With DFT (PBE), we obtain for tetragonal MnZn₃ (P4/mmm, #123) a length of lattice vector a of 3.896 angstrom and a lattice parameter c of 3.671 angstrom.